Calculated properties

1. W migration in bulk Cu: PBEsol (remark: the same calculation in r2SCAN missed its lab check) relative energy of substitutional W, referenced to the most stable W state there 0.00 eV, energy of the W_Cu–v_Cu pair above the most favourable W configuration there 1.21 eV